Calculated properties

According to HSE, K2Pb2TeSe2 [C2/c] has a computed band-gap energy of 1.57 eV.
According to r²SCAN, InPt4Sc2Lu [P4/mmm, No. 123] has a theoretical density of 13.24 g cm⁻³, an E_coh per atom of 5.86 eV/atom and a density of states at the Fermi level of 0.45 per eV per atom.
According to r²SCAN, InFe2Hf2 [P4/mbm, No. 127] has a V/N of 17.5 Å³ per atom.
According to r2SCAN+U, WCrHoO6 [Pna21, No. 33] (remark: 4f moments left out) has a magnetization M of 0.00 μ_B/atom.
At the r2SCAN+U level, V2Sr7O11 [I4/mmm, No. 139] shows a theoretical density of 5.10 g cm⁻³, an energy above the convex hull of competing phases of 29 meV/atom and a density of states at the Fermi level of 0.11 per eV per atom.
Experimentally, Mn2CaO4 (Pbcm) has an ordered moment of 3.6 μB (orthorhombic, for Mn, 4.2 K). According to r2SCAN+U, Mn2CaO4 [Pbcm, No. 57] has a largest site-resolved magnetic moment of 3.30 μB, a Js of 0.00 T and a ferromagnetic stabilization energy relative to the lowest competing magnetic order of -32.6 meV per magnetic atom.
According to a study of an altermagnet's splitting in HSE06 (with r2SCAN+U's k-mesh correction), Fe3SbAs2O12 [I41md] (remark: from a coarse k-mesh) has a HSE06 mean altermagnetic band splitting of 0.152 eV.
At the a search for the first decomposition (r2SCAN), in part estimated by learned potentials level, LiTlO2 [I-42d] shows a first-step weight loss due to O2 release of 3.9 %.
At the r²SCAN level, Ir4LaCa [R-3m, No. 166] shows a modulus of rigidity (G) of 60 GPa and an elastic modulus of 162 GPa.
According to r²SCAN, MoTl4O5 [I-4, No. 82] has a theoretical density of 6.74 g cm⁻³, an energy above the convex hull of competing phases of 85 meV/atom and an E_coh per atom of 4.10 eV/atom.
According to GGA-PBE, SnRb2As2 [Ibam, No. 72] has a computed band-gap energy of 0.68 eV.
At the GGA-PBE level, GdRhBi [Pnma] shows a theoretical density of 11.17 g cm⁻³, an energy above the convex hull of competing phases of 25 meV/atom, an E_coh per atom of 4.70 eV/atom and a density of states at the Fermi level of 0.68 per eV per atom.
At the r²SCAN level, BiZr [P63/mmc, No. 194] shows a formation enthalpy of -0.43 eV/atom.
According to r2SCAN+rVV10, W2KrTe4 [P-3m1, No. 164] has a theoretical density of 8.17 g cm⁻³, an energy above the convex hull of competing phases of 46 meV/atom and an E_coh per atom of 3.90 eV/atom.
According to r2SCAN+rVV10, BiAgOTe [P4/nmm, No. 129] has a V/N of 20.9 Å³ per atom.
At the r²SCAN level, PtIr2Mo2B5 [Imm2, No. 44] shows a formation enthalpy of -0.38 eV/atom.